DFT results

When ZnO (P63mc) is measured, the band gap is 3.3 eV (298 K). DD-r2SCANH predicts that ZnO (zinc oxide) has a calculated minimum direct band gap of 2.768 eV.
TM gives rhombohedral Al4 B1 P5 (R3m) (constrained to the Al4BAs5 lattice) a calculated minimum direct band gap of 0.971 eV.